DFT results

gallium nitride (GaN), P atom occupying a N lattice site, charge 0, C3v symmetry, local vibrational mode: the 2nd highest of 2, degenerate, in a phonon gap / r2SCAN (remark: its lab check passed, but had no case like this) / wave number within the harmonic approximation 478 cm^-1
β-Si₃N₄(0001) surface terminated with 6.0 NH₂ and 6.0 NH per nm², band of the symmetric N-H stretch of weakly hydrogen-bonded NH2 bonded to Si (3 modes per cell) at the reacting site after the step N-H* + SiMe3(NMe2) → N-SiMe2(NMe2)* + CH4, cell area 1.5 nm² / r2SCAN+rVV10 (remark: such values missed their lab check in r2SCAN+rVV10; the product may have lower forms) / mean harmonic wavenumber weighted by IR intensity 3486 cm^-1 / harmonic frequency with H replaced by D 2521 cm^-1
2H-tungsten diselenide, defect pair of a missing W atom and the H interstitial, 2H polytype, at the measured lattice, charge -1, C2v symmetry, local vibrational mode: the highest of 3, an asymmetric W-H-W stretch / PBEsol (remark: the ground state's spin is unsure; may depend on the cell's size and k-points; rough, as the stretch pulls hard on its neighbours) / wave number within the harmonic approximation 1258 cm^-1
4H-silicon carbide, defect pair of the H interstitial and the H interstitial, 4H polytype, charge 0, C3v symmetry, local vibrational mode: the 2nd highest of 3, mainly a rattling of the whole H2 molecule, 2-fold degenerate / HSE06 at r2SCAN's lattice / wave number within the harmonic approximation 1321 cm^-1
clean Si0.75Ge0.25(001)-2×1, gain peak (mostly the Si-H stretch of SiH bonded to Ge and two Si) in the infrared difference spectrum (after less before, reacting groups only, field normal to the surface, 20 cm-1 line width) of the step SiH4(g) → SiH3* + H* (at the two atoms of one dimer (bare Si and bare Si)), cell area 2.4 nm² / r2SCAN+rVV10 (remark: the product may have lower forms) / wave number (harmonic) 2156 cm^-1
silicon (Si), defect pair of a substitutional B atom and a substitutional Bi atom, charge 0, C3v symmetry, local vibrational mode: the only one, 2-fold degenerate / HSE06 at r2SCAN's lattice / harmonic wavenumber for a supercell of 64 lattice sites with single-k-point sampling 667 cm^-1
sapphire (alumina), defect pair of a C atom occupying an Al lattice site and a missing O atom, charge +3, C1 symmetry, local vibrational mode: the 2nd highest of 3 / HSE06 at r2SCAN's lattice (remark: its lab check passed, but had no case like this) / wave number within the harmonic approximation 1484 cm^-1
aluminum arsenide (AlAs), defect pair of a missing As atom and the H interstitial, charge -2, Cs symmetry, local vibrational mode: the 4th highest of 4, mostly of atoms other than the defect's H, in a phonon gap / r2SCAN (remark: its lab check passed, but had no case like this) / wave number within the harmonic approximation 285 cm^-1
H-covered Ge(001)-2×1, with its top layer of Si, band of the scissor of SiH2 bonded to two Ge (2 modes per cell) at the reacting site before the step H* + H* → H2(g) (with both atoms from the first of two neighbouring top atoms that aren't dimerised (SiH-H and SiH-H); each site atom also has an outer H), cell area 2.6 nm² / r2SCAN+rVV10 / mean harmonic wavenumber weighted by IR intensity 909 cm^-1 / harmonic frequency with H replaced by D 656 cm^-1
monoclinic hafnium oxide, defect pair of a Zr atom occupying a Hf lattice site and the N interstitial, charge +1, C1 symmetry, local vibrational mode: the only one / PBEsol at r2SCAN's lattice (remark: its lab check passed, but had no case like this) / wave number within the harmonic approximation 872 cm^-1
pristine Ru(0001) slab, band of the C-H stretch of CH3 bonded to N (the 2nd highest in wavenumber of 5 such; 4 modes per cell) at the reacting site after the step Hf(NMe2)4 → Hf(NMe2)3* + NMe2*, cell area 1.0 nm² / PBEsol (remark: such values missed their lab check in r2SCAN+rVV10; the product may have lower forms) / mean harmonic wavenumber weighted by IR intensity 2880 cm^-1
low quartz (silica), defect pair of a missing Si atom and the H interstitial, charge -3, C1 symmetry, local vibrational mode: the highest of 3, mainly a stretch of O-H / PBEsol at r2SCAN's lattice (remark: may depend on the cell's size and k-points; rough, as the stretch pulls hard on its neighbours) / wave number within the harmonic approximation 1749 cm^-1
monoclinic zirconia, defect pair of an Al atom occupying a Zr lattice site and a C atom occupying an O lattice site, charge +3, at a 3-fold site of O, C1 symmetry, local vibrational mode: the 2nd highest of 3, mainly a stretch of O-C / PBEsol at r2SCAN's lattice (remark: its lab check passed, but had no case like this) / wave number within the harmonic approximation 1276 cm^-1
2H-tungsten disulfide, H interstitial, 2H polytype, at the measured lattice, charge 0, Cs symmetry, local vibrational mode: the 3rd highest of 4, a bend or wag of H across its bond to S / PBEsol / wave number within the harmonic approximation 481 cm^-1
hafnium silicate (HfSiO₄) (I4₁/amd, tetragonal), defect pair of a missing O atom and the H interstitial, charge -1, C1 symmetry, local vibrational mode: the 2nd highest of 2 / PBEsol at r2SCAN's lattice (remark: may lie within the host's longitudinal optical band) / wave number within the harmonic approximation 1117 cm^-1
gaseous Ga(SH)⁺, doublet, cation of: (sulfanyl)gallium / ωB97X-D3(BJ) / harmonic frequency ω_1 (of 3 modes, lowest first) 326 cm^-1 / harmonic frequency ω_2 (of 3 modes, lowest first) 646 cm^-1 / harmonic frequency ω_3 (of 3 modes, lowest first) 2688 cm^-1
gaseous SbFBr⁺, singlet, cation of: bromofluoroantimony / ωB97X-D3(BJ) / harmonic frequency ω_1 (of 3 modes, lowest first) 174 cm^-1 / harmonic frequency ω_2 (of 3 modes, lowest first) 334 cm^-1 / harmonic frequency ω_3 (of 3 modes, lowest first) 714 cm^-1
IGZO (InGaZnO₄) (P2/m, monoclinic), defect pair of a Si atom occupying a Ga lattice site and a missing Zn atom, Ga and Zn ordered in rows, charge -1, C1 symmetry, local vibrational mode: the highest of 4, mainly a stretch of O-Si / HSE06 at r2SCAN's lattice (remark: its lab check passed, but had no case like this) / wave number within the harmonic approximation 959 cm^-1
AlN(101̄0) with NH₂ and H coadsorbed one per site on all first-layer Al and N atoms respectively, band of the wag of NH2 bonded to Al and Hf (mixed with the twist of NH2 bonded to Al and Hf; one mode per cell) at the reacting site after the step N-H* + HfCl4 → N-HfCl3* + HCl, cell area 0.9 nm² / r2SCAN+rVV10 (remark: noisy force constants; the product may have lower forms) / wave number (harmonic) 879 cm^-1
gaseous AlHI⁺, singlet, cation of: hydridoiodoaluminium / ωB97X-D3(BJ) / harmonic frequency ω_1 (of 4 modes, lowest first) 396 cm^-1 / harmonic frequency ω_2 (of 4 modes, lowest first) 397 cm^-1 / harmonic frequency ω_3 (of 4 modes, lowest first) 454 cm^-1 / harmonic frequency ω_4 (of 4 modes, lowest first) 2098 cm^-1
hydroxyl-bearing (111) face of In₂O₃ (bixbyite structure) with 3.4 OH per nm² in bridging sites, band of the bend of OH bonded to Hf and In (the higher in wavenumber of 2 such; one mode per cell) at the reacting site after the step O-H* + HfCl4 → O-HfCl3* + HCl, cell area 1.8 nm² / r2SCAN+rVV10 (remark: such values missed their lab check in r2SCAN+rVV10; the product may have lower forms) / wave number (harmonic) 834 cm^-1 / harmonic frequency with H replaced by D 617 cm^-1
ordered Hf₀.₅Zr₀.₅O₂ (Pc, monoclinic), defect pair of a Ga atom occupying a Hf lattice site and the H interstitial, polar orthorhombic phase, Hf and Zr in alternate (001) planes, charge -2, C1 symmetry, local vibrational mode: the 2nd highest of 3 / r2SCAN (remark: the structure may be metastable in r2SCAN) / wave number within the harmonic approximation 1378 cm^-1 / harmonic wavenumber with deuterium substituted for the hydrogen atom of the defect 991 cm^-1
hydroxylated β-Ga₂O₃(010) surface with 5.8 terminal and 5.8 bridging OH groups per nm², band of the Ga-O stretch of OH bonded to Ga (the highest in wavenumber of 3 such; 4 modes per cell), cell area 1.4 nm² / PBEsol (remark: such values missed their lab check in r2SCAN+rVV10) / mean harmonic wavenumber weighted by IR intensity 631 cm^-1
gallium phosphide (GaP), defect pair of a Zn atom occupying a Ga lattice site and the H interstitial, charge 0, C3v symmetry, local vibrational mode: the 4th highest of 4, mostly of atoms other than the defect's H, in a phonon gap / r2SCAN (remark: its lab check passed, but had no case like this) / wave number within the harmonic approximation 283 cm^-1